Computed values

Formula	Symmetry	Case	Functional	Result
rhombohedral ordered Ga0.4Al0.6P0.8As0.2	R3m	-	MACE-MPA-0 (machine-learned potential)	formation energy from the elements -0.53 eV atom⁻¹
GeBi2Te4	-	2D form	GLLB-SC	harmonic average of the effective mass of holes over crystal directions 0.656 m₀